Simulation summary

r²SCAN gives V_{Cu}^{×} (site 3 of 3) in PtCu6 [I4/mmm] (35-atom cell) an avg. 1NN radial relaxation around the defect (+ outward, − inward) of -0.056 Å and a largest displacement magnitude among host-lattice atoms of 0.121 Å.
r²SCAN gives a neutral Si vacancy (site 3 of 4) in Ge5Si7 [P-4m2] (48-atom cell) an avg. 1NN radial relaxation around the defect (+ outward, − inward) of -0.091 Å and a largest displacement magnitude among host-lattice atoms of 0.150 Å.
r²SCAN predicts that Sr_{Al}^{×} in SrLa2AlO [P4/mmm] (30-atom cell) has an avg. 1NN radial relaxation around the defect (+ outward, − inward) of 0.110 Å and a largest displacement magnitude among host-lattice atoms of 0.131 Å.
HSE predicts that V_{Ge}^{×} in SrGeN2 [P21/c] (32-atom cell) has an avg. 1NN radial relaxation around the defect (+ outward, − inward) of 0.268 Å and a largest displacement magnitude among host-lattice atoms of 0.763 Å.
r²SCAN gives Al_{Ga}^{×} (site 1 of 2) in ZnGa3Al12 [P4/mmm] (32-atom cell) an avg. 1NN radial relaxation around the defect (+ outward, − inward) of -0.007 Å and a largest displacement magnitude among host-lattice atoms of 0.011 Å.
r²SCAN gives Ti_{Ni}^{×} in TiNiZnIn [F-43m] (32-atom cell) an avg. 1NN radial relaxation around the defect (+ outward, − inward) of 0.086 Å and a largest displacement magnitude among host-lattice atoms of 0.104 Å.
r²SCAN gives a neutral Co vacancy in CoCuAl [P21/m] (24-atom cell) an avg. 1NN radial relaxation around the defect (+ outward, − inward) of -0.029 Å and a largest displacement magnitude among host-lattice atoms of 0.233 Å.
r²SCAN gives V_{Ti}^{×} in TiTa2Nb3C3 [R3] (36-atom cell) an avg. 1NN radial relaxation around the defect (+ outward, − inward) of 0.066 Å and a largest displacement magnitude among host-lattice atoms of 0.072 Å.
GGA-PBEsol predicts that V_{Fe}^{×} (site 1 of 3) in Fe5NiB6 [Amm2] (36-atom cell) has an avg. 1NN radial relaxation around the defect (+ outward, − inward) of -0.036 Å and a largest displacement magnitude among host-lattice atoms of 0.077 Å.
r2SCAN+rVV10 predicts that V_{W}^{×} (next to 6 S) in W3MoS6Se2 [P-6m2] (36-atom cell) has an avg. 1NN radial relaxation around the defect (+ outward, − inward) of 0.022 Å and a largest displacement magnitude among host-lattice atoms of 0.319 Å.
r²SCAN predicts that a neutral As vacancy (site 4 of 5) in GaAl5PAs5 [Pmm2] (24-atom cell) has an avg. 1NN radial relaxation around the defect (+ outward, − inward) of -0.146 Å and a largest displacement magnitude among host-lattice atoms of 0.882 Å.
r²SCAN predicts that V_{Zn}^{×} in LaPt2Zn4 [P42/mnm] (28-atom cell) has an avg. 1NN radial relaxation around the defect (+ outward, − inward) of -0.037 Å and a largest displacement magnitude among host-lattice atoms of 0.240 Å.
r²SCAN predicts that a neutral As vacancy (site 2 of 3) in GaAlAsSb [P1] (36-atom cell) has an avg. 1NN radial relaxation around the defect (+ outward, − inward) of -0.154 Å and a largest displacement magnitude among host-lattice atoms of 1.030 Å.
r²SCAN predicts that V_{N}^{×} (site 2 of 6) in InGa2Al5N8 [Pmm2] (32-atom cell) has an avg. 1NN radial relaxation around the defect (+ outward, − inward) of 0.006 Å and a largest displacement magnitude among host-lattice atoms of 0.268 Å.
r²SCAN predicts that V_{Se}^{×} (site 2 of 2) in PdNi3Se6 [R3] (30-atom cell) has an avg. 1NN radial relaxation around the defect (+ outward, − inward) of 0.043 Å and a largest displacement magnitude among host-lattice atoms of 0.153 Å.
r²SCAN predicts that V_{Ca}^{×} in Ca2MgZn3 [P63/mmc] (36-atom cell) has an avg. 1NN radial relaxation around the defect (+ outward, − inward) of -0.058 Å and a largest displacement magnitude among host-lattice atoms of 1.594 Å.
r²SCAN predicts that V_{Al}^{×} (6-fold site) in Mg2InAl3O8 [C2/m] (28-atom cell) has an avg. 1NN radial relaxation around the defect (+ outward, − inward) of 0.173 Å and a largest displacement magnitude among host-lattice atoms of 0.321 Å.
r²SCAN gives a neutral F vacancy (site 1 of 2) in KBaVF6 [P3m1] (27-atom cell) an avg. 1NN radial relaxation around the defect (+ outward, − inward) of 0.045 Å and a largest displacement magnitude among host-lattice atoms of 0.405 Å.
r²SCAN gives V_{Y}^{×} (11-fold site) in Y6RuSb2 [P-62m] (27-atom cell) an avg. 1NN radial relaxation around the defect (+ outward, − inward) of -0.021 Å and a largest displacement magnitude among host-lattice atoms of 0.450 Å.
r²SCAN gives V_{Zr}^{×} in ZrZnGa2 [P4/mmm] (32-atom cell) an avg. 1NN radial relaxation around the defect (+ outward, − inward) of -0.113 Å and a largest displacement magnitude among host-lattice atoms of 0.142 Å.
r²SCAN predicts that a neutral Ag vacancy in AgGaTe2 [P-4m2] (32-atom cell) has an avg. 1NN radial relaxation around the defect (+ outward, − inward) of -0.198 Å and a largest displacement magnitude among host-lattice atoms of 0.220 Å.
GGA-PBEsol predicts that Co_{Mn}^{×} (site 3 of 3) in Mn5Co3 [Cmmm] (32-atom cell) (remark: doubtful) has an avg. 1NN radial relaxation around the defect (+ outward, − inward) of -0.010 Å and a largest displacement magnitude among host-lattice atoms of 0.038 Å.
r²SCAN gives V_{Al}^{×} (next to 6 Al, 2 Rh and 4 W) in W2RhAl5 [P4/mmm] (32-atom cell) an avg. 1NN radial relaxation around the defect (+ outward, − inward) of -0.053 Å and a largest displacement magnitude among host-lattice atoms of 0.119 Å.
r²SCAN gives a neutral Li vacancy in Li2VF6 [P42/mnm] (36-atom cell) an avg. 1NN radial relaxation around the defect (+ outward, − inward) of 0.087 Å and a largest displacement magnitude among host-lattice atoms of 0.160 Å.